{"formula": "Au2AgSiTe4", "sg": "I-42m, tetragonal", "xc": "r2SCAN+rVV10", "Ag 4d orbital occupancy per atom": 9.9, "occupied Ag 4d band centre relative to EF [eV]": -4.24, "Au 5d orbital occupancy per atom": 9.7, "occupied Au 5d band centre relative to EF [eV]": -4.09, "Si 3p orbital occupancy per atom": 2.5, "Te 5s orbital occupancy per atom": 1.8}
{"formula": "InBaRb2Sb2", "sg": "Pmc2_1, orthorhombic", "xc": "r2SCAN+rVV10", "In 5p orbital occupancy per atom": 2.1, "Sb 5s orbital occupancy per atom": 1.7, "occupied Sb 5s band centre relative to EF [eV]": -8.92, "Sb 5p orbital occupancy per atom": 4.3, "occupied Sb 5p band centre relative to EF [eV]": -1.87}
{"formula": "Ba3CuAu3", "sg": "Imm2", "xc": "r2SCAN meta-GGA", "Ba 5p orbital occupancy per atom": 6.0, "occupied Ba 5p band centre relative to EF [eV]": -14.19, "Cu 3d orbital occupancy per atom": 9.9, "occupied Cu 3d band centre relative to EF [eV]": -2.62, "Au 5d orbital occupancy per atom": 9.8, "occupied Au 5d band centre relative to EF [eV]": -4.62}
{"formula": "Bi2Sc3Se", "sg": "C2/m, monoclinic", "xc": "r2SCAN+rVV10", "Se 4p orbital occupancy per atom": 4.8, "occupied Se 4p band centre relative to EF [eV]": -5.06}
{"formula": "Sn2CaO5", "sg": "Cmcm, orthorhombic", "xc": "r2SCAN meta-GGA", "Sn 5s orbital occupancy per atom": 0.7, "DOS-weighted average of E − E_VBM over occupied Sn 5s states [eV]": -6.08, "Sn 5p orbital occupancy per atom": 0.9, "DOS-weighted average of E − E_VBM over occupied Sn 5p states [eV]": -3.25, "O 2p orbital occupancy per atom": 5.1, "DOS-weighted average of E − E_VBM over occupied O 2p states [eV]": -1.77}
{"formula": "BaNi3Ag2", "sg": "P6/mmm", "xc": "r2SCAN meta-GGA", "Ba 5p orbital occupancy per atom": 6.0, "occupied Ba 5p band centre relative to EF [eV]": -13.31, "Ni 3d orbital occupancy per atom": 9.0, "occupied Ni 3d band centre relative to EF [eV]": -1.23, "Ag 4d orbital occupancy per atom": 9.8, "occupied Ag 4d band centre relative to EF [eV]": -5.22}
{"formula": "Cr3Fe2MgO8", "sg": "Cm, monoclinic", "xc": "r2SCAN+U", "Fe 3d orbital occupancy per atom": 5.9, "DOS-weighted average of E − E_VBM over occupied Fe 3d states [eV]": -5.14, "Cr 3d orbital occupancy per atom": 4.1, "DOS-weighted average of E − E_VBM over occupied Cr 3d states [eV]": -2.95, "O 2p orbital occupancy per atom": 5.2, "DOS-weighted average of E − E_VBM over occupied O 2p states [eV]": -4.37}
{"formula": "Sn4AgPt3Ca2", "sg": "P-4m2, tetragonal", "xc": "r2SCAN meta-GGA", "Sn 5p orbital occupancy per atom": 3.0, "occupied Sn 5p band centre relative to EF [eV]": -3.28}